DFT results

PBEsol run on LiNbO3-type MgTiO3 (R3c), Ir substituting for Ti, 25% Ir finished: calculated E_gap (HOMO-LUMO) = 0.000 eV
r2SCAN run on Ga6PAs4Sb (Cm, No. 8), neutral missing As atom (site 4 of 4), 36-atom cell finished: calculated E_gap (HOMO-LUMO) = 0.000 eV
DD-RSH-CAM run on K3H2GeNO3 (P-1, No. 2), Ge-site In, 1 in 4 finished: calculated E_gap (HOMO-LUMO) = 4.592 eV, total spin moment per cell = 1 Bohr magnetons, maximum site-projected spin moment = 0.789 Bohr magnetons
HSE06 run on In4PAsSb2 (Amm2, No. 38), As-site S, 1 in 4 finished: calculated E_gap (HOMO-LUMO) = 0.000 eV